DFT results

DD-PBE0 on HSE06 geometries predicts that Al on Si's site next to a vacancy of Si in diamond cubic Si (Fd-3m) (charge -2, spin 1/2, about C2h symmetry, nucleus: Si with 3 Si at 2.35 to 2.41 Å and 1 Al at 2.70 Å, 3.62 Å from the atom with the most spin, mean of 2 alike) (remark: rough, as it's sensitive to the k-mesh; the isotropic part lacks core polarization) has an isotropic part of the ²⁹Si hyperfine tensor of 15.7 MHz and a ²⁹Si anisotropic hyperfine parameter b (with A∥ = a + 2b) of 0.36 MHz.
r²SCAN on HSE06 geometries gives interstitial Ti in 4H-SiC (P63mc) (4H polytype, charge 0, spin 1, about Cs symmetry, nucleus: Si with 4 C at 1.86 to 1.98 Å and 1 Ti at 2.45 Å, 2.45 Å from the atom with the most spin, mean of 2 alike) (remark: the ground state is unsure; the isotropic part lacks core polarization) an isotropic part of the ²⁹Si hyperfine tensor of 11.6 MHz and a ²⁹Si anisotropic hyperfine parameter b (with A∥ = a + 2b) of 0.83 MHz.
DD-PBE0 on HSE06 geometries gives the P_Si defect in sinoite (disilicon dinitride oxide) (charge -2, spin 1/2, about C1 symmetry, nucleus: Si with 1 O at 1.62 Å and 3 N at 1.72 to 1.74 Å, 2.74 Å from the atom with the most spin) (remark: this charge is never the stable one; the isotropic part lacks core polarization) an isotropic part of the ²⁹Si hyperfine tensor of -9.85 MHz and a ²⁹Si anisotropic hyperfine parameter b (with A∥ = a + 2b) of -0.82 MHz.
DD-PBE0 on HSE06 geometries gives C on Si's site next to C on Si's site in beta-Si3N4 (P63/m) (charge +1, spin 1/2, about Cs symmetry, nucleus: Si with 4 N at 1.72 to 1.76 Å, 3.11 Å from the atom with the most spin, mean of 2 alike) (remark: the isotropic part lacks core polarization) an isotropic part of the ²⁹Si hyperfine tensor of 2.92 MHz and a ²⁹Si anisotropic hyperfine parameter b (with A∥ = a + 2b) of -0.59 MHz.
DD-PBE0 on HSE06 geometries gives Ge on Si's site next to interstitial O in α-quartz SiO2 (P3221) (charge -1, spin 1/2, about C1 symmetry, nucleus: Si with 5 O at 1.64 to 1.79 Å, 1.7 Å from the atom with the most spin) (remark: the isotropic part lacks core polarization) an isotropic part of the ²⁹Si hyperfine tensor of 59.9 MHz and a ²⁹Si anisotropic hyperfine parameter b (with A∥ = a + 2b) of -1.72 MHz.